Computed values

cubic La3CrO (Pm-3m) was studied in MACE-MPA-0 (machine-learned potential), where its bulk elastic modulus equals 49 GPa. Within PBEsol, neutral Al on the Ni site in inverse spinel nickel aluminum oxide (Imma) (28-atom cell, from the pure elements) is found to have an E_f of -4.26 eV. The (001) surface of orthorhombic AuAg (Pmma) (15.0 Å film) was studied in HSE06 (remark: doubtful: it includes the strain energy of another functional's geometry), where its surface energy per unit area equals 0.79 J/m2. The (010) surface of monoclinic Y2PdGa2 (C2/m) (4.3 Å film) was studied in r2SCAN, where its mean nearest-neighbour (NN) spacing equals 2.683 angstrom, its separation of the film's two opposite outermost atomic planes equals 2.698 angstrom and its minimum interatomic distance equals 2.453 angstrom. Within r2SCAN, monoclinic Cd2Zn4S2Te3Se (Cm) is found to have an electron effective mass m* of 0.13 m₀. The (11-20) surface of wurtzite CdO (P63mc) (7.2 Å film) was studied in r2SCAN, where its EA equals 5.12 eV. Substitutional Ir on the W site in cubic tungstic oxide (WO3) (Pm-3m) (1 in 8) was studied in DD-RSH-CAM (remark: doubtful), where its computed maximum gap around the Fermi energy equals 0.676 eV, its total spin moment per cell equals 3 μ_B and its largest local spin magnetic moment μ_spin equals 1.319 μ_B. Experimentally, undoped WO3 (phase not stated) has a band gap of 2.8 eV (orthorhombic). triclinic Ga7P3As2Sb2 (P1) was studied in r2SCAN, where its a equals 4.036 angstrom, its b lattice parameter equals 9.017 angstrom and its cell parameter along the c axis equals 9.880 angstrom. monoclinic Na2Pb2S3 (C2/m) was studied in MACE-MPA-0 (machine-learned potential), where its G_VRH equals 12.71 GPa, its aggregate Young's modulus Y (VRH) equals 32.53 GPa, its Poisson's ratio (Voigt–Reuss–Hill average) equals 0.280, its longitudinal sound speed in the polycrystalline material equals 3.038 km s⁻¹, its polycrystalline shear wave velocity equals 1.680 km s⁻¹ and its elastic Debye temperature θD equals 180.7 K. trigonal Nb2CN (P3m1) was studied in PBEsol+DMFT, where its max. long-lived d moment (PM state) equals 0.087 μ_B and its highest instantaneous on-site magnetic moment of the d electrons equals 1.655 μ_B. Within r2SCAN, a neutral F interstitial in Ba4P2S (I41/amd) (28-atom cell) is found to have a total spin moment per cell of 1 μ_B. Within HISS+SOC, the (010) surface of monoclinic InAlPSb (Cc) (8.5 Å film) is found to have a computed bandgap of 1.84 eV.